According to one-shot HSE06 on r²SCAN+rVV10 orbitals and geometries, a t-ZrO₂ (101) slab in vacuum (P42/nmc, 5 cation layers) (orientation referred to a 3.6 Å × 3.6 Å × 5.2 Å cell, in-plane strain εxx = εyy = -3%, uncovered faces) (remark: not checked against measurements) has a surface energy (mean of both faces, relative to the equally strained crystal) of 1.1 J/m2, an energy relative to the bulk monoclinic (P21/c) phase without strain of 381.8 meV per cation and an energy of the equally strained crystal that it was cut from relative to the bulk monoclinic (P21/c) phase without strain of 94.1 meV per cation.
At the HSE06 on r²SCAN+rVV10 geometries level, a Pca2_1 HfO₂ (110) slab in vacuum (7 cation layers) (without surface passivation, polar axis along [001]) (remark: not checked against measurements) shows a surface energy (mean of both faces) of 1.7 J/m2, an energy relative to the bulk monoclinic (P21/c) phase of 640.7 meV per cation, an energy of the crystal that it was cut from relative to the bulk monoclinic (P21/c) phase of 72.4 meV per cation and a magnitude of the difference between its faces' vacuum levels of 0.13 eV.
According to LDA on r²SCAN+rVV10 geometries, an m-Hf₀.₅Zr₀.₅O₂ (1̄01) slab in vacuum (P21/c, 8 cation layers) (Hf planes alternating with Zr planes, H₂O coverage: 4 per 35 Å² cell on each face) (remark: the same calculation in r2SCAN+rVV10 missed its lab check) has a surface energy (mean of both faces, relative to the crystal and free H2O at 0 K) of -1.2 J/m2 and an energy change from the bare film (per H2O taken up, negative if favorable) of -1.500 eV.